PBEsol (partly with r²SCAN force constants) + T-matrix and Boltzmann transport gives Sn on C's site in 3C-SiC in F-43m (neutral, 1e20 defects/cm³) (remark: the same calculation in r2SCAN missed its lab check) a mean phonon-defect scattering rate from the mass change alone (2 THz) of 1.5 ns⁻¹, a mean phonon-defect scattering rate from the mass change alone (3 THz) of 13 ns⁻¹, a mean phonon-defect scattering rate from the mass change alone (4 THz) of 120 ns⁻¹, a mean phonon-defect scattering rate from the mass change alone (6 THz) of 220 ns⁻¹, a mean phonon-defect scattering rate from the mass change alone (8 THz) of 75 ns⁻¹ and a mean phonon-defect scattering rate from the mass change alone (12 THz) of 86 ns⁻¹.

HISS gives oxygen vacancy near the a-Al2O3/a-SiO2 interface (1.2 Å into the amorphous Al2O3 from interface 1, site bonded to 3 Al, E_F at the VBM of amorphous Al2O3, vs. O2 molecules) (remark: one site in one model; not checked against measurements) a formation energy (charge +1) of 2.85 eV and a formation energy (charge 0) of 7.03 eV.

optB88-vdW//rev-vdW-DF2 gives splitting of chemisorbed CH2NH into adsorbed CH2N and a hydrogen adatom on Al-terminated Al3Ta(110) (remark: not checked against measurements) a reaction energy (each species adsorbed separately) of 0.14 eV.

HSE06 + transition-state theory with r²SCAN prefactors predicts that interstitial H in amorphous In-Ga oxide (In:Ga = 2:1) (180-atom sample no. 5) (remark: a learned potential made the glass; the activation energy is too high, to judge by measurements) has an activation energy of the defect's diffusivity (charge +1, 100 to 400 °C) of 1.18 eV and a log10 of the diffusivity's Arrhenius prefactor in cm²/s (charge +1, 100 to 400 °C) of -1.7.

rev-vdW-DF2 predicts that subsurface N_i in W(110) (5.3 N/nm² adlayer (3 per cell), weakest-bound atom placed in its most stable position at most 2.15 Å beneath the surface, all others adsorbed) has a largest displacement of a host atom (in the cell, from all its N atoms together) of 0.82 Å and a strain energy of the host lattice (in the cell, from all its N atoms together) of 2.58 eV.

LDA predicts that polar orthorhombic (Pca21) HfO2 with Sr on 3.12% of the cation sites and compensating vacancies on 1.56% of the O sites (clamped to the polar phase's (111) plane at +3% biaxial strain, in its own lowest orientation, one quasi-random Hf31SrO63 cell) (remark: not checked against measurements) has a shortest edge of the pseudocubic cell of 5.047 Å, a middle edge of the pseudocubic cell of 5.068 Å and a longest edge of the pseudocubic cell of 5.253 Å.

binary-encounter-Bethe (BEB) theory on Hartree-Fock orbitals with an ωB97M-V threshold predicts that gaseous SiI(OMe)2 (name: iododimethoxosilicon) (remark: not checked against measurements) has a total electron-impact ionization cross section at 50 eV of 15.2 Å², a total electron-impact ionization cross section at 70 eV of 16.0 Å², a total electron-impact ionization cross section at 100 eV of 15.4 Å², a total electron-impact ionization cross section at 200 eV of 12.1 Å², a total electron-impact ionization cross section at 500 eV of 7.09 Å² and a total electron-impact ionization cross section at 1000 eV of 4.29 Å².

r²SCAN-D4//PBE0-D3(BJ) gives the gas-phase reaction Te(tBu)2 + NH3 → Te(tBu)(NH2) + isobutane (remark: not checked against measurements; the barrier from the reactants' complex may be much higher) an activation enthalpy at 298 K (one step, from separated reactants) of 212.1 kJ/mol.

PBEsol on r²SCAN+rVV10 geometries predicts that perovskite CaTiO3 with 1 Sc_Ti and 1 Nb_Ti substitutions in 8 formula units (zero-stress geometry in P1, lowest-energy atomic arrangement found, axes chosen so that a_pc ≤ b_pc ≤ c_pc) (remark: not checked against measurements) has a mean Born effective charge of Ca along a of 2.41 e, a mean Born effective charge of Ca along b of 2.44 e, a mean Born effective charge of Ca along c of 2.48 e, a mean Born effective charge of Ti along a of 6.68 e, a mean Born effective charge of Ti along b of 6.60 e and a mean Born effective charge of Ti along c of 6.57 e.

LAK ΔSCF on r²SCAN geometries predicts that a Ga atom (neighbours O at 1.82, 1.85, 1.85 and 1.93 Å; nearest metal In at 3.16 Å) in amorphous In-Ga oxide (In:Ga = 3:1) (defect-free, quenched sample 3) (remark: not checked against measurements; a learned potential made the glass) has a core-level Ga 2p binding-energy shift (relative to its element's mean in the defect-free film) of 0.07 eV.

r²SCAN on r²SCAN+rVV10 geometries gives the reaction Si-N + H2O → Si-OH + H-N of one molecule with one Si-N bond in Hf2Si2O5N2 with an amorphous structure (at one Si–N bond (1.69 Å) chosen for its low-lying transition state, where the attacked Si has 3 O and 1 N neighbors and the leaving N has 1 Si and 3 Hf, at 95°, 97° and 138° to the bond) (remark: not checked against measurements; a learned potential made the glass; other bonds change too; the search is unsure in glasses with a metal) an energy of the molecule beside the bond before it reacts (relative to the free gas and the empty glass) of -0.52 eV.

r2SCAN predicts that a Zn atom (bonded to 4 O; 3.56 Å from the defect) at an O vacancy holding one H (charge -1; as H on metal; the missing O was bonded to 1 Ga and 2 Zn; nearest metals Zn at 1.6 Å, Zn at 1.7 Å, Zn at 2.1 Å, Zn at 2.2 Å and Zn at 3.3 Å) in amorphous InGaZnO_x (In/Ga/Zn molar ratio 1/1/4) (remark: not checked against measurements; a learned potential made the glass; it may ionize in a larger cell; metals trap two of the electrons, and in HSE06 such forms are almost never as stable as charge +1; includes a lasting rearrangement of the glass; without the cell's charged background, about 0.2 eV higher per unit of positive charge; with the core hole its sign may differ) has an initial-state Zn 1s binding-energy shift (relative to its element's mean in the defect-free film) of 0.16 eV and an initial-state Zn 1s binding-energy shift (relative to the same atom without the defect) of -0.12 eV.

transition-state theory on r²SCAN+rVV10 predicts that the reaction O-H* + MoO2Cl2 → O-MoO2Cl* + HCl at a full inhibitor layer of (diethylamino)trimethylsilane (bound by SiMe3(NEt2) + H* → SiC3H9* + C4H11N; 2.8 per nm²) on amorphous SiO2 surface bearing 4.1 OH groups per nm² (1.45 nm² periodic slab, gas held at 10 Pa) (remark: not checked against measurements; one patch of a glass that a learned potential made; the slab has a lower form; with estimated vibrations) has a Arrhenius activation energy of the reaction from the adsorbed state (400 °C) of 1.05 eV, a log10 of the prefactor of the reaction from the adsorbed state in s⁻¹ (400 °C) of 11.4, a log10 of the rate constant of the reaction from the adsorbed state in s⁻¹ (400 °C) of 3.5, a log10 of the reverse rate constant in s⁻¹ (400 °C) of 8.1 and a log10 of the reaction probability per collision (400 °C) of -10.5.

HSE06 ΔSCF on r²SCAN+rVV10 geometries predicts that a C atom (bonded to H and 2 C) of intact adsorbed hexafluoroacetylacetone (enol) on clean (-111) face of ZrO2 in the monoclinic phase (at a coverage of 0.75/nm²) (remark: its lab check passed, but had no case like this; at best metastable, as a reacted form is lower) has a core-level C 1s binding energy (from the vacuum level of the adsorbate-free surface, calibrated to one measured line) of 289.54 eV.

r²SCAN-D4//ωB97X-D3(BJ) predicts that the dissociation of an isolated SiHFBr molecule into SiFBr and H⁻ upon capture of a free electron (remark: not checked against measurements) has a thermochemical threshold energy at 0 K of 1.43 eV.

r²SCAN+rVV10 with HSE06 band edges gives Cl_i in 2H-WSe2 (growth conditions chosen to minimise the dopant's formation energy, Cl chemical potential -1.2 eV referenced to the element) (remark: a lower state may be missing; not converged with the cell's size; not checked against measurements) a formation energy with Fermi level at valence band top (charge +1) of 3.47 eV, a formation energy with Fermi level at valence band top (charge -1) of 3.94 eV and a formation energy with Fermi level in mid gap of 3.19 eV.

DD-PBE0 on r²SCAN geometries predicts that a single K impurity in organosilicate low-k glass (SiCOH) with one methyl group for each three Si (charge q = +1, average of all cells) (remark: not checked against measurements; the glass is a bond-switching model) has a barrier to migrate 10 Å from its lowest site of 0.50 eV.

HSE06 on r²SCAN+rVV10 geometries predicts that tetragonal (P42/nmc) Hf0.5Zr0.5O2 doped with 6.25 at.% Si (cation basis) (in-plane lattice fixed to the polar phase's (001) plane at 0% biaxial strain, most stable orientation of this phase, one Hf15Zr15Si2O64 special quasirandom structure) (remark: not checked against measurements; the tetragonal cell is distorted, and is tetragonal only on average) has a theoretical band gap (counting any defect levels) of 5.87 eV.

r2SCAN predicts that Al_Ir at the asymmetric Σ75 (3 -4 0)/(2 -11 10) GB (θ = 52.2°) in CsCl-structured IrAl (antisites at 5.95 at./nm² in the lowest-energy distribution found) (remark: not checked against measurements; a lower structure may exist) has a segregation energy from a substitutional site in bulk IrAl (negative if bound) (mean per antisite atom) of -1.93 eV.

r²SCAN+rVV10 gives the reaction 1/2 I2(g) → I(surface) on silver (111) surface, bare before adsorption, with 10.4 × 10¹⁴ I atoms/cm² adsorbed (surface unit cell of 0.86 nm²) (remark: this method missed its lab check; a rebuilt layer, which a real surface needn't reach) a mean reaction energy (from zero up to this coverage) of -1.21 eV and a mean reaction energy (from 7.0 per nm² up to this coverage) of -0.82 eV.

PW6B95-D3(BJ)//ωB97X-D3(BJ) predicts that the entrance-channel complex of the gas-phase Co(CH2CHCH2)(CO)3 + Al(CH3)2Cl → CoCl(CO)3 + Al(CH2CHCH2)(CH3)2 exchange reaction (S = 0) (remark: not checked against measurements) has an enthalpy at 298 K relative to the separated reactants of -42.7 kJ/mol.

PBE0-D3(BJ)//ωB97X-D3(BJ) (ωB97X-V for some structures) predicts that the gas-phase oxidative addition of SiH2Cl2 to Ru(C6H6) to form Ru(SiH2Cl)(C6H6)Cl (remark: the same calculation in ωB97M-V missed its lab check on transition metals' reaction enthalpies) has a reaction enthalpy at 298 K of -199.3 kJ/mol.

ωB97M-V//ωB97X-D3(BJ) gives the gas-phase dissociative electron attachment e⁻ + In(SiMe3)Cl2 → InCl2⁻ + SiMe3 (remark: not checked against measurements) a thermochemical threshold energy at 0 K of -0.39 eV.

r2SCAN gives W at the Cu(111)/β-Si3N4(0001) coincidence interface (energetically preferred site, 0.50 nm² of interface per solute atom, 9:1 surface cells matched at 0°, mismatch strain of -0.3% and -0.3% taken up by Si3N4) (remark: an idealized interface, with no sites tried inside the Si3N4) a shortest W-N distance from the solute of 1.96 Å, a shortest W-Cu distance from the solute of 2.49 Å, a shortest W-Si distance from the solute of 2.58 Å, a Bader charge of the W solute of 0.83 e, a Hirshfeld magnetic moment of the W solute of 0.00 μB and a Voronoi volume of the W solute of 12.6 Å³.

PBE0-D3(BJ) gives gaseous TaF5(NH2Me) a shortest Ta-F distance (centre to ligand) of 1.853 Å, a longest Ta-F distance (centre to ligand) of 1.881 Å, a Ta-N distance (centre to ligand) of 2.311 Å, an intrinsic atomic orbital charge on the central Ta of 2.20 e and a Bader charge on the central Ta of 3.26 e.

r²SCAN+rVV10 predicts that initially bare Cu(100), after adsorbing 15.8 N per nm² (1.01 nm² cell) (remark: a rebuilt layer, which a real surface needn't reach) has a mean Bader charge before the modification (surface Cu bonded to 2 N of the added atoms) of 0.00 e, a mean Bader charge after the modification (surface Cu bonded to 2 N of the added atoms) of 0.55 e, a mean length of the intact back bonds to Cu before the modification (surface Cu bonded to 2 N of the added atoms) of 2.515 Å and a mean length of the intact back bonds to Cu after the modification (surface Cu bonded to 2 N of the added atoms) of 2.609 Å.

HSE06 gives ε-ZrH2 (cell and coordinates from the r²SCAN meta-GGA) a product ρλ of resistivity and mean free path (constant mean free path, along a) of 20.0 ×10⁻¹⁶ Ω m², a product ρλ of resistivity and mean free path (constant mean free path, along c) of 18.4 ×10⁻¹⁶ Ω m² and a product ρλ of resistivity and mean free path (constant mean free path, from the conductivity's mean over directions) of 19.4 ×10⁻¹⁶ Ω m².

PBE0-D3(BJ)//ωB97X-D3(BJ) predicts that the gas-phase dissociative ionization e⁻ + Al(OMe)2 → Al(OMe)⁺ + OCH3 + 2 e⁻ (remark: not checked against measurements) has a thermochemical threshold energy at 0 K of 11.31 eV.

r²SCAN ΔSCF on r²SCAN+rVV10 geometries gives an O atom (bonded to 3 Ru of the surface) of adsorbed atomic O on 0.25 ML O(hcp)/Ru(0001)-(2×2) (at a coverage of 0.99/nm²) (remark: not checked against measurements; a bond of the surface opens) a core-level O 1s binding-energy shift (relative to O bonded to 2 H in gaseous H2O, after adding the adsorbate-free surface's work function) of -4.64 eV, an initial-state part of the O 1s shift (relative to O bonded to 2 H in gaseous H2O, after adding the adsorbate-free surface's work function) of 1.80 eV and a final-state (screening) part of the O 1s shift (relative to O bonded to 2 H in gaseous H2O, after adding the adsorbate-free surface's work function) of -6.44 eV.

PBE0-D3(BJ) on r²SCAN+rVV10 geometries predicts that the reaction Si-C + HCl → Si-Cl + H-C of one molecule with one Si-C bond in hydrogenated amorphous silicon carbonitride (SiCN:H) with 39% H (modelled as Si36N22C28H54) (at the bond with the lowest transition state found) (remark: barely checked against measurements; the glass is a bond-switching model; probably about 0.2 eV too low, to judge by coupled cluster on molecules; the molecule may have easier ways to react) has an activation barrier (from the molecule's lowest state beside the bond) of 0.31 eV.

HSE06 ΔSCF on r²SCAN+rVV10 geometries predicts that a C atom (in CH3; bonded to 3 H, and to Al of the surface; one of 2 alike) of reacted InMe3 (split into CH3In (on O) and 2 × CH3 (on Al)) on pristine α-Al2O3(0001) (at a coverage of 0.73/nm²) (remark: its lab check passed, but had no case like this; other products may be lower) has a core-level C 1s binding energy (from the vacuum level of the adsorbate-free surface, calibrated to one measured line) of 288.31 eV.

ωB97X-D3(BJ) predicts that gaseous B2Cl4 (name: diboron tetrachloride) has a B-Cl bond length of 1.742 Å and a B-B distance of 1.688 Å.